| formula | symmetry | case | functional | remark | result |
|---|---|---|---|---|---|
| Nb2AsP | Imm2 | (010) surface, 3.4 Å film | PBEsol | - | EA 4.9 eV |
| Cd4 Mg1 S1 Se4 | Imm2 | - | PBE+D4 | doubtful: it includes the strain energy of another functional's geometry | ΔE_f -0.7 eV/atom |